Computed values

DFT-r2SCAN predicts that a Zn atom (bonded to 4 O; 3.44 Å from the defect) at interstitial H (charge -1; as H on metal; nearest metals Zn at 1.6 Å, Zn at 1.8 Å, Zn at 2.5 Å, In at 2.9 Å and Zn at 3.3 Å) in amorphous In-Zn oxide (In:Zn = 1:2) (remark: such values missed their lab check; a learned potential made the glass; usually not the lowest form at this charge) has a ⁶⁷Zn quadrupole coupling constant (C_Q) of 20.2 MHz and a quadrupolar asymmetry parameter η_Q of 0.48.
rev-vdW-DF2 predicts that the reaction 1/2 [CoCl2]2(g) + 2/3 SiH3CH3(g) → Co(s) + 2/3 SiCl3CH3(g) + H2(g) (remark: this method missed its lab check, putting depositions too far uphill) has a ΔE_rxn (electronic) of -2.47 eV, a ΔG at 200 °C with each gas at 1 bar of -2.52 eV, a ΔG at 300 °C with each gas at 1 bar of -2.52 eV and a ΔG at 400 °C with each gas at 1 bar of -2.53 eV.